DFT results

| Crystal | Case | Theory | Remark | Energy cost of dividing into two surface-bound clusters with 2 and 2 atoms [eV] |
|---|---|---|---|---|
| a 4-atom Ir cluster on α-cristobalite SiO2(101) with 4.9 Cl per nm² | lowest form found, unreacted with the surface | r²SCAN+rVV10 | this method missed its lab check; includes a change of depth between the clusters; a much lower form may have been missed; rests on an intact structure that is metastable against reacting with the surface; the flat form may be barely stable, or a saddle; the heaped form may be barely stable, or a saddle | 4.00 |